DFT results

Formula & System & Functional & Remark & Charge state stable throughout the band gap of In$_{0.5}$Ga$_{0.5}$As [e] \\
\hline
near-interfacial oxygen vacancy in the Al$_{2}$O$_{3}$/In$_{0.5}$Ga$_{0.5}$As(110) system & 0.3 Å into the amorphous Al2O3 from interface 1, the upper (110) face of In0.5Ga0.5As against Al2O3 & r2SCAN meta-GGA & one site in one model; shallow levels aren't counted; includes a wider rearrangement of the stack & 0.00 \\